With DD-PBE0, we obtain for O at an interstitial site in amorphous InGaZnO$_4$ formed by cooling at 270 K/ps (at a site where it rests at charge 0 as a peroxide ion, with O bonded to In at 2.17 Å, In at 2.23 Å, In at 2.24 Å, and O bonded to Ga at 1.90 Å, In at 2.25 Å) (remark: a learned potential made the glass; not checked against measurements, and a related check on crystals missed; one site in one model) a (0/2−) thermodynamic transition level below the conduction band edge of 1.48 eV and a (0/2−) thermodynamic transition level above the valence band edge of 1.89 eV.